compound	system	functional	remark	Ge-H distance at the transition state (a bond that the reaction forms) [Å]	lower limit for the imaginary reaction-coordinate frequency of the activated complex [cm^-1]
Ge(100)-(2×1):Br with one Br per dimer atom	etch step H(g) → H (on the site's neighbour Ge), with the surface's Ge-Ge parted (the first reaction of H• near the Ge-Ge back bond of (*Ge)2(*GeBr)GeBr), 1.28 nm² surface cell	r2SCAN+rVV10	the saddle may be that of another motion	4.12	227